the aqueous cleavage of the Si-N bond of Si(NH2)2F-NHSiH3 (a cluster model of silicon nitride) by HF with H3O⁺, 3 further explicit waters, etchant at 1 mol/L, its parts already together, an alternative to the lowest path found, associative path by ωB97M-V/C-PCM//B3LYP-D4 (remark: this method missed its lab check; ωB97M-V's Si-N barriers are far below those from measured etch rates) -> Gibbs free energy barrier at 25 °C (largest rise from the reactants or any preceding minimum) 33.4 kJ mol⁻¹
silicon nitride wet-etch step in which H2O cleaves the Si-N bond of the model cluster Si(NHSiH3)(NH2)2-NH2 in aqueous solution, associative pathway in pure water, 3 extra explicit H2O by ωB97M-V/C-PCM//B3LYP-D4 (remark: this method missed its lab check; ωB97M-V's Si-N barriers are far below those from measured etch rates) -> Gibbs free energy barrier at 25 °C (largest rise from the reactants or any preceding minimum) 81.0 kJ mol⁻¹, log10 of the per-bond transition state theory rate in s⁻¹ at 25 °C in pure H2O -1.4
aqueous Si–Si bond cleavage in Si(OH)3-SiH3 (a cluster model of silicon) by H2O with the assistance of HF, 3 additional explicit H₂O, etchant at 1 mol L⁻¹, associative reaction path by ωB97M-V/SMD//B3LYP-D4 (remark: this method missed its lab check) -> Gibbs free energy barrier at 25 °C (largest rise from the reactants or any preceding minimum) 105.4 kJ mol⁻¹, common logarithm of the transition-state theory (TST) rate per bond per second in 1 molar etchant at 25 °C -5.7, log_10 of the per-bond second-order Eyring rate constant (M⁻¹ s⁻¹) at 25 °C in the dilute limit -5.7
the aqueous cleavage of the Si-N bond of Si(NH2)3-N(SiH3)2 (a cluster model of silicon nitride) by acid hydrolysis with H3O⁺, 3 further explicit waters, etchant at 1 mol/L, associative path by r2SCAN-D4/SMD//B3LYP-D4 (remark: this method missed its lab check; probably overstates the barrier, as another protonated group would leave first; ωB97M-V's Si-N barriers are far below those from measured etch rates) -> Gibbs free energy barrier at 25 °C (largest rise from the reactants or any preceding minimum) 70.3 kJ mol⁻¹, common logarithm of the transition-state theory (TST) rate per bond per second in 1 molar etchant at 25 °C 0.5
bond-cleaving attack of HF, accompanied by AcOH, on the Si–N bond of the Si3N4 cluster model Si(NHSiH3)2(OH)-NHSiH3 in water, explicit solvation by 3 extra waters, 1 molar etchant in preassociated form, associative channel, distinct from the lowest channel identified by r2SCAN-D4/SMD//B3LYP-D4 (remark: this method missed its lab check; ωB97M-V's Si-N barriers are far below those from measured etch rates) -> Gibbs free energy barrier at 25 °C (largest rise from the reactants or any preceding minimum) 35.3 kJ mol⁻¹
Si-O bond-breaking reaction of the SiON model cluster Si(NHSiH3)2(OH)-OSiH3 by acid hydrolysis with H3O⁺ as the aqueous etchant, 3 additional explicit H₂O, etchant at 1 mol L⁻¹, associative reaction path by r2SCAN-D4/SMD//B3LYP-D4 (remark: this method missed its lab check) -> Gibbs free energy barrier at 25 °C (largest rise from the reactants or any preceding minimum) 58.6 kJ mol⁻¹, common logarithm of the transition-state theory (TST) rate per bond per second in 1 molar etchant at 25 °C 2.5
aqueous-phase scission of the silicon–oxygen bond in Si(OH)2F-OSiH3 (a molecular model for SiO2) by HCl, extra explicit H2O: 3, etchant: 1 mol/L, preassociated, pathway: direct, no adduct by LC-ωPBE-D3(BJ)/SMD//B3LYP-D4 (remark: this method missed its lab check) -> Gibbs free energy barrier at 25 °C (largest rise from the reactants or any preceding minimum) 87.1 kJ mol⁻¹, decadic logarithm of the Eyring–Polanyi rate per bond in s⁻¹ at 25 °C with the pre-formed etchant complex at 1 mol dm⁻³ -2.5
aqueous cleavage of the Si-O bond of SiF3-OSi(CH3)3 (a cluster model of a silylated oxide or low-k film) by water (helped by H3PO4), 3 additional explicit H₂O, etchant at 1 mol L⁻¹, associative reaction path by ωB97M-V/SMD//B3LYP-D4 (remark: this method missed its lab check) -> Gibbs free energy barrier at 25 °C (largest rise from the reactants or any preceding minimum) 55.9 kJ mol⁻¹, common logarithm of the transition-state theory (TST) rate per bond per second in 1 molar etchant at 25 °C 3.0, log_10 of the per-bond second-order Eyring rate constant (M⁻¹ s⁻¹) at 25 °C in the dilute limit 3.0